| compound | space group | theory | remark | result |
|---|---|---|---|---|
| monoclinic Fe2Rh4Pt3 | No. 12 | PBEsol | not the ground state | density 14.97 g/cm^3; mean NN distance 2.640 Å; unit-cell parameter a 8.440 Å; lattice parameter b 3.818 Å; lattice parameter c 8.034 Å; β (conventional cell) 108.2 ° |
| monoclinic CdSnBeSe3 | No. 11 | PBEsol | - | density 5.387 g/cm^3; mean NN distance 2.520 Å; unit-cell parameter a 8.279 Å; lattice parameter b 3.876 Å; lattice parameter c 9.295 Å; β (conventional cell) 99.57 ° |
| Ca2MgMoO6 | Fm-3m | HSE06 | - | density 4.208 g/cm^3; mean NN distance 2.068 Å; unit-cell parameter a 7.763 Å; mean interatomic distance between calcium and its 12 nearest neighbouring atoms 2.745 Å |
| monoclinic Cs4TeSSe4 | No. 8 | HSE06 | - | density 4.120 g/cm^3; mean NN distance 2.864 Å; unit-cell parameter a 11.72 Å; lattice parameter b 8.142 Å; lattice parameter c 8.514 Å; β (conventional cell) 92.11 ° |
| Ge2N2S | Cmc21 | HSE06 | - | density 4.317 g/cm^3; mean NN distance 1.901 Å; unit-cell parameter a 10.66 Å; lattice parameter b 5.790 Å; lattice parameter c 5.119 Å; mean interatomic distance between sulfur and its 2 nearest neighbouring atoms 2.209 Å |
| orthorhombic Sr4TiRuO8 | No. 65 | r2SCAN | - | density 5.397 g/cm^3; mean NN distance 2.108 Å; unit-cell parameter a 5.561 Å; lattice parameter b 12.49 Å; lattice parameter c 5.559 Å; mean interatomic distance between titanium and its 6 nearest neighbouring atoms 1.958 Å |
| orthorhombic HfTiZr2Co2Si4 | No. 21 | r2SCAN | - | density 6.629 g/cm^3; mean NN distance 2.495 Å; unit-cell parameter a 5.412 Å; lattice parameter b 10.92 Å; lattice parameter c 5.418 Å; mean interatomic distance between hafnium and its 8 nearest neighbouring atoms 2.620 Å |
| triclinic Sb4In2Se3S5Cl2 | No. 1 | PBEsol | doubtful | density 5.375 g/cm^3; mean NN distance 2.690 Å |
| monoclinic Y4Au4SiGe3 | No. 8 | r2SCAN | - | density 9.236 g/cm^3; mean NN distance 2.706 Å; unit-cell parameter a 16.82 Å; lattice parameter b 4.382 Å; lattice parameter c 7.597 Å; β (conventional cell) 116.8 ° |
| orthorhombic Ba6Al3InO12 | No. 38 | r2SCAN | - | density 5.939 g/cm^3; mean NN distance 2.137 Å; unit-cell parameter a 5.583 Å; lattice parameter b 5.583 Å; lattice parameter c 21.74 Å; mean interatomic distance between indium and its 5 nearest neighbouring atoms 2.122 Å |
| orthorhombic Y3Sc2InN6 | No. 25 | r2SCAN | - | density 5.784 g/cm^3; mean NN distance 2.328 Å; unit-cell parameter a 3.343 Å; lattice parameter b 4.766 Å; lattice parameter c 10.01 Å; mean interatomic distance between scandium and its 6 nearest neighbouring atoms 2.318 Å |
| orthorhombic NbFeP | No. 62 | r2SCAN | - | density 7.913 g/cm^3; mean NN distance 2.346 Å; unit-cell parameter a 6.120 Å; lattice parameter b 3.576 Å; lattice parameter c 6.893 Å; mean interatomic distance between niobium and its 16 nearest neighbouring atoms 2.848 Å |
| trigonal Cu6Ru6NbIr3 | No. 156 | r2SCAN | - | density 12.82 g/cm^3; mean NN distance 2.579 Å; unit-cell parameter a 5.403 Å; lattice parameter c 8.490 Å; mean interatomic distance between iridium and its 12 nearest neighbouring atoms 2.678 Å; mean interatomic distance between niobium and its 12 nearest neighbouring atoms 2.686 Å |
| monoclinic MnPtS2O8 | No. 12 | PBEsol | - | density 4.896 g/cm^3; mean NN distance 1.612 Å; mean interatomic distance between platinum and its 6 nearest neighbouring atoms 2.228 Å |
| TaPbSeS | C2/m | r2SCAN | - | density 8.933 g/cm^3; mean NN distance 2.625 Å; unit-cell parameter a 37.30 Å; lattice parameter b 3.417 Å; lattice parameter c 5.895 Å; β (conventional cell) 98.97 ° |
| YSc3Pt4Ag4 | Cm | r2SCAN | - | density 10.68 g/cm^3; mean NN distance 2.747 Å; unit-cell parameter a 9.042 Å; lattice parameter b 10.95 Å; lattice parameter c 5.044 Å; β (conventional cell) 116.7 ° |